Simulation summary

## CaLu2O4 (Pnma), at 300 K
r2SCAN results
median v_g (heat carriers, highest-κ direction): 2.1 km s⁻¹
median τ_ph (heat carriers, highest-κ direction): 3.2 ps

## InSbS (C2/m, No. 12), temp. 300 K
r2SCAN+rVV10 results
median phonon group velocity (heat-carrying modes, minimum-κ direction): 0.78 km s⁻¹
median heat-carrier lifetime in the least thermally conductive direction: 27 ps